In (space group #64), (001)-oriented surface, film thickness 10.1 Å; PBE (remark: doubtful: it includes the strain energy of another functional's geometry); E$_{surf}$: 0.25 J/m2; vs observed: In (I4/mmm): mean surface energy 0.63 J/m² (generally measured just below melting point)
P$_{2}$TaV (space group #44), (100)-oriented surface, film thickness 6.5 Å; PET-OMat-S (machine-learned potential); E$_{surf}$: 2.49 J/m2
Pt2Mo-type MoNi$_{2}$, (001)-oriented surface, film thickness 7.6 Å; SevenNet-l3i5 (machine-learned potential); E$_{surf}$: 2.74 J/m2
Mg$_{2}$O$_{3}$Zn (space group #71), (001)-oriented surface, film thickness 13.6 Å; PBE; E$_{surf}$: 1.99 J/m2
rock-salt SnSe (space group Fm-3m), (110) surface, 10.5 Å film; PBE (remark: doubtful: it includes the strain energy of another functional's geometry); E$_{surf}$: 0.35 J/m2
MnTe (space group Fm-3m), (110) surface, 7.9 Å film; PET-OMat-S (machine-learned potential) (remark: not the ground state); E$_{surf}$: 0.47 J/m2
HgMgSeTe (space group #160), (11$\bar{2}$0)-oriented surface, film thickness 11.1 Å; r2SCAN (remark: doubtful: it includes the strain energy of another functional's geometry); E$_{surf}$: 0.27 J/m2
Co$_{2}$Fe$_{2}$Mn (space group #71), (001)-oriented surface, film thickness 6.1 Å; MEAM (force field); E$_{surf}$: 2.26 J/m2
LiTiO2 (space group P4/mmm), (110) surface, 10.5 Å film; PBE; E$_{surf}$: 0.69 J/m2
ε-NTa (space group #189), (10$\bar{1}$0)-oriented surface, film thickness 10.6 Å; PBE; E$_{surf}$: 3.27 J/m2
rock-salt HfN (space group #225), (001)-oriented surface, film thickness 4.5 Å; r2SCAN+SOC (remark: doubtful: it includes the strain energy of another functional's geometry); E$_{surf}$: 1.69 J/m2
ilmenite CoO$_{3}$Ti, (0001)-oriented surface, film thickness 14.0 Å; SevenNet-0 (machine-learned potential); E$_{surf}$: 0.61 J/m2